Computed values

| Compound | Space group | System | Theory | Remark | Result |
|---|---|---|---|---|---|
| gaseous SiF2(NH3)⁻ | - | doublet, in loosely held pieces, anion of: amminedifluorosilicon | ωB97X-D3(BJ) | the ion is at best metastable | Si-F distance (min.) 1.692 Å; distance between the silicon and nitrogen atoms 3.742 Å |
| gas-phase dissociative electron attachment e⁻ + GaEt → Ga + C2H5⁻ | - | - | CCSD(T)//ωB97X-D3(BJ) | not checked against measurements | thermochemical threshold at 0 K 2.66 eV |
| H2O adsorbed on chlorinated α-Al2O3(0001), with 5.1 terminal Cl and 5.1 bridging OH per nm² | - | coverage 0.73 per nm², intact | RPBE-D3//r2SCAN+rVV10 | not checked against measurements | electronic adsorption energy ΔE_ads, exothermic negative -0.60 eV |
| c-silicon | - | copper-zinc pair (Cu_i–Zn_Si), charge +1, spin 1, about C3v symmetry, nucleus: Si with 1 Zn at 2.27 Å and 3 Si at 2.33 Å, 4.11 Å from the atom with the most spin | PBEsol on HSE06 geometries | the ground state is unsure; probably depends on the cell's size; the isotropic part lacks core polarization | isotropic HFCC of ²⁹Si 2.58 MHz; axial component b of the ²⁹Si hyperfine tensor (A∥ = a + 2b) 0.82 MHz |
| Al2Ti | Cmmm, orthorhombic | Ti_Al–V_Al defect complex, a < b setting | DFT-r2SCAN | not checked against measurements; uses lower magnetic states in which it wasn't relaxed | activation volume of migration along the c axis 2.7 Å^3; Vineyard attempt frequency along c 7.7 THz; modulus of the saddle-point imaginary phonon frequency for c-axis migration 4.6 THz |
| Ti(cyclo[CCHCHCHCH])Cp adsorbed on Si-terminated C49-TiSi2(021) (axes a < c < b) | - | - | optB88-vdW//rev-vdW-DF2 | the same calculation in rev-vdW-DF2 missed its lab check | formation energy referenced to solid Ti and gas-phase CH4 and H2 8.01 eV |
| AlH(N(CH3)2)2 on the Al/Ni-terminated NiAl(110) surface | - | - | detailed balance with unit sticking on r2SCAN+rVV10//rev-vdW-DF2 | the same calculation in rev-vdW-DF2 missed its lab check on binding energies | log10(kd/s⁻¹) for desorption at 200 °C -12.2; log10(kd/s⁻¹) for desorption at 300 °C -6.7; log10(kd/s⁻¹) for desorption at 400 °C -2.9 |
| the reaction cyclo[C(CH2CH3)(SiI)CHCHCHCH]* → (EtCp)* + SiI* on Ni-terminated δ-Ni2Si(100) (axes b < a < c) | - | - | harmonic transition-state theory on rev-vdW-DF2 | this method missed its lab check on barriers; a bond is so stretched that an adsorbate may be little more than its pieces; only an estimate, as no saddle converged | log10 of the reverse rate constant in s⁻¹ at 300 °C, per site at unit coverages 3.6 |
| a-In-Ga-O (cation ratio In:Ga = 3:1) | - | In atom (neighbours O at 2.11, 2.11, 2.17, 2.17 and 2.24 Å; nearest metal In at 3.09 Å; 2.2 Å from the defect) at an O vacancy (charge +1; the missing O was bonded to 4 In; nearest metals In at 2.0 Å, In at 2.2 Å, In at 2.3 Å, In at 3.0 Å and Ga at 3.2 Å) | DFT-r2SCAN | a learned potential made the glass; it may ionize in a larger cell; this form is never the stable one in HSE06 | s-orbital spin population in the atom's PAW sphere 0.013 electrons; p-electron spin moment of the atom within its PAW sphere 0.007 electrons; spin-up minus spin-down d occupation in the atom's PAW sphere 0.005 electrons |
| non-crystalline In–Ga–Zn oxide with [In]:[Ga]:[Zn] = 2:1:2 | - | O atom (bonded to 1 In, 2 Ga and 1 Zn at 1.85 to 2.25 Å), quenched structure 2, no defects | HSE06 on r2SCAN geometries | such values missed their lab check; a learned potential made the glass | NQCC C_Q for ¹⁷O 3.21 MHz |
| dissociation of adsorbed SiH3I into SiH2I* and H* on Si-terminated NiSi2(111) | - | - | rev-vdW-DF2 | - | d(Si–H) at the transition state for the bond being cleaved 1.69 Å; absolute value of the transition-state imaginary frequency, frozen slab 456 cm⁻¹; Bader charge on the adsorbate in the transition state (net) -0.20 e; ZPE difference between transition state and initial state -0.11 eV |
| gaseous MoMeCl4⁺ | - | rearranged, cation of: tetrachloro(methyl)molybdenum | ωB97M-V//ωB97X-D3(BJ) | - | multiplicity of the electronic ground state 3 |